Calculated properties

compound	system	method	remark	wave number (harmonic) [cm-1]
alpha-cristobalite SiO₂ (101) surface carrying 4.9 × 10¹⁴ single silanols/cm²	gain peak (mostly the O-H stretch of weakly hydrogen-bonded OH bonded to Si; the higher in wavenumber of 2 such) in the infrared difference spectrum (after less before, reacting groups only, field normal to the surface, 20 cm-1 line width) of the step Ta-O-H* + HfCl4 → Ta-O-HfCl3* + HCl (earlier: TaCl5 binds at O-H and loses Cl as HCl, then H2O replaces the grafted group's Cl with OH, releasing HCl (four times)), 1.6 nm² cell	r²SCAN+rVV10	such values missed their lab check in r2SCAN+rVV10; the product may have lower forms	3735